{"formula": "Al4Cu3Mn", "sg": "P4/mmm", "case": "neutral Mn on the Cu site (next to 8 Al and 6 Cu), calculated in a cell of 32 atoms", "xc": "r2SCAN meta-GGA", "average outward displacement of the defect's nearest neighbors [Å]": -0.018, "maximum host-atom displacement Δr_max [Å]": 0.042}
{"formula": "Ti3S2SeTe3", "sg": "R3", "xc": "r2SCAN+D3(BJ)", "DOS near EF (about ±0.4 eV) [states/eV per atom]": 0.460}
{"formula": "Pt4Sr3Ge2", "sg": "C2/m", "case": "Ba substitutional on Sr (12-fold site), 1 out of 9", "xc": "r2SCAN meta-GGA", "substitution energy [eV]": 0.1}
{"formula": "AlInS2", "sg": "C2/m", "xc": "r2SCAN+SOC", "DOS near EF (about ±0.4 eV) [states/eV per atom]": 0.055}
{"formula": "In8AuLa2", "sg": "P4/mmm", "case": "Pt substitutional on Au, 1 out of 4", "xc": "HSEsol", "DOS near EF (about ±0.4 eV) [states/eV per atom]": 0.347}
{"formula": "Ag4Be2SiGeTe8", "sg": "Amm2", "xc": "BEEF-vdW", "DOS near EF (about ±0.4 eV) [states/eV per atom]": 0.308, "enthalpy of mixing ΔH_mix from the I-42m end members BeAg2SiTe4 and BeAg2GeTe4 [meV per atom]": 1.243}
{"formula": "Ga2CuPd3(110) surface", "sg": "P4/mmm", "case": "8.8 Å thick film", "xc": "HSE06 hybrid DFT", "work function Φ [eV]": 4.8}
{"formula": "Ni6Pt2CoFe3V4", "sg": "C2", "xc": "MACE-MPA-0 (machine-learned potential)", "formation energy from the elements [eV/atom]": -0.2}
{"formula": "Zn2CdMg2Se5", "sg": "Imm2", "case": "Sb substitutional on Se (next to 3 Mg and 1 Zn), doped with 10% antimony", "xc": "r2SCAN meta-GGA", "net spin magnetization integrated over the cell [μB]": 1, "highest spin magnetic moment among all atomic sites [μB]": 0.292}
{"formula": "CaBaLi2P2", "sg": "P-3m1", "case": "neutral Ar interstitial defect, 54-site supercell, all Δμ = 0 relative to the elemental phases", "xc": "HSE06 hybrid DFT", "remark": "doubtful: it includes the strain energy of another functional's geometry", "defect formation energy [eV]": 3.0}
{"formula": "Cr", "sg": "Im-3m", "case": "(311) surface, 11.5 Å film", "xc": "HLE17", "DOS near EF (about ±0.2 eV) [states/eV per atom]": 1.008}
{"formula": "CsRbO", "sg": "R3m", "xc": "DFT (PBEsol)", "calculated Eg [eV]": 0.7}
{"formula": "Nb2Rh", "sg": "I4/mcm", "case": "(101) surface, 10.0 Å film", "xc": "HSE06 hybrid DFT", "remark": "doubtful: it includes the strain energy of another functional's geometry", "surface formation energy [J/m²]": 2.6}
{"formula": "V7NbB8", "sg": "C2", "xc": "HSE12s", "DOS near EF (about ±0.4 eV) [states/eV per atom]": 0.270}
{"formula": "Ga2Pt11CuMg2", "sg": "I4mm", "case": "middle pair", "xc": "r2SCAN meta-GGA", "DOS near EF (about ±0.4 eV) [states/eV per atom]": 0.620, "pair binding energy (negative = bound) [eV]": -0.473}
{"formula": "Rh3ScB2", "sg": "P6/mmm", "case": "neutral missing Sc atom, 36-site supercell, all Δμ = 0 relative to the elemental phases", "xc": "BEEF-vdW", "remark": "doubtful: it includes the strain energy of another functional's geometry", "defect formation energy [eV]": 3.4}